{"compound": "HgBeS2", "space_group": "I-42d", "method": "r2SCAN+rVV10", "energy of formation [eV per atom]": -0.7}
{"compound": "Al5Sb3Te3", "space_group": "Pmm2", "method": "r2SCANh", "energy of formation [eV per atom]": -0.4}